{"formula": "vanadium–rubidium neutral-atom pair in isolation", "case": "state: lowest found, energy reference: free atoms", "xc": "scalar-relativistic r2SCAN", "remark": "not checked against measurements", "interaction energy (0.25 Å apart) [eV]": 8977.7, "interaction energy (0.3 Å apart) [eV]": 5906.3, "interaction energy (0.35 Å apart) [eV]": 4071.9, "interaction energy (0.4 Å apart) [eV]": 2782.5, "interaction energy (0.45 Å apart) [eV]": 1966.9, "interaction energy (0.5 Å apart) [eV]": 1439.3}